First-principles data

crystal; system; functional; mean length of its Si-Si bonds to the surface (before the kick) [Å]; Si-F bond length within the group (before the kick) [Å]; total Bader charge of the group (before the kick) [e]
initially clean Si(100)-p(2×2) (asymmetric dimers) with 3.4 F/nm² added; recoil ejection of SiF from the surface, COM kick to SiF along the outward normal, 3 Si-Si bonds to slab, group's Si at depth 1.52 Å from topmost atom, A_cell = 1.18 nm², T = 0 K; r2SCAN; 2.37; 1.61; -0.07